Simulation summary

DFT-HSE06 run on La2Al2Se, (11-20) film, about 9 Å thick (on the ordered crystal's own axes), with Lu for the outermost La finished: E_vac − EF = 4.02 eV
DFT-PBEsol run on CaLaCo4As4(101) (space group P4/mmm), 11.1 Å thin film finished: E_vac − EF = 4.52 eV
r2SCAN+rVV10 run on NbNiGe(010) (space group Pnma), 7.5 Å thin film finished: E_vac − EF = 4.65 eV
DFT-PBEsol run on Sc5As4Se (space group Immm), (010) surface, 8.1 Å film finished: E_vac − EF = 3.83 eV
MS-B86bl run on HfPt2Cu, (100)-oriented slab, approximately 8 Å in thickness, {110}-oriented in the parent tetragonal frame, silver in place of the outermost copper finished: E_vac − EF = 4.49 eV
DFT-PBEsol run on Au4In2Sb(10-11) (space group R-3m), 15.6 Å thin film finished: E_vac − EF = 4.58 eV
r2SCAN+D4 run on AgGa2AsSe2(100) (space group I-4m2), 10.0 Å thin film finished: E_vac − EF = 4.50 eV
DFT-PBEsol run on NbMo(100) (space group P4/nmm), 6.8 Å thin film finished: E_vac − EF = 4.62 eV
DFT-HSE06 run on Zr2Ti3RuN6 (space group C2/m), (010) surface, 13.8 Å film finished: E_vac − EF = 2.72 eV
PBEsol+D3(BJ) run on Cu2Sb2Se5 (space group C2/m), 2D slab, number of layers: 2 finished: E_vac − EF = 5.43 eV
DFT-HSE06 run on YCo2Ga2 (space group I4/mmm), (100) surface, 4.0 Å film (remark: doubtful) finished: E_vac − EF = 3.88 eV
MS-B86bl run on In4PAs2Sb(100) (space group I-42m), 12.3 Å thin film (remark: doubtful) finished: E_vac − EF = 4.44 eV